Simulation summary

Within HSE, C6H5Br3Se in C2/c is found to have a calculated VBM–CBM gap of 2.4 eV.